Simulation summary

SevenNet-0 (machine-learned potential) gives Sr2Mn4Si3Ge (space group Amm2, no. 38) (pressurized to 4 GPa) an atomic volume of 17 Å³ per atom.